With r2SCAN, we obtain for Ag2SnSeS2 [Cc] a cell volume per atom of 25.6 A^3/atom.

Calculations on orthorhombic Cr₂GeTeO₈ [Cmmm, orthorhombic] with r²SCAN+U yield a cell volume per atom of 10.2 A^3/atom.

With r2SCAN, we obtain for monoclinic Zr₆ON₅ [C2/m, monoclinic] a cell volume per atom of 12.1 A^3/atom.

With optB86b-vdW, we obtain for trigonal Sr₂H₂Te [P3̄m1, trigonal] a cell volume per atom of 24.9 A^3/atom.

Calculations on orthorhombic AuPt₈ [Immm, orthorhombic] with r²SCAN+rVV10 yield a cell volume per atom of 15.3 A^3/atom.

Calculations on rock salt scandium monocarbide [Fm3̄m, cubic] with r2SCAN yield a cell volume per atom of 12.8 A^3/atom.

Calculations on monoclinic GaSr₂GeN [P2₁/m, monoclinic] with r²SCAN+rVV10 yield a cell volume per atom of 23.0 A^3/atom.

Calculations on orthorhombic HfCuKS₃ [Cmcm, orthorhombic] with r2SCAN yield a cell volume per atom of 21.3 A^3/atom.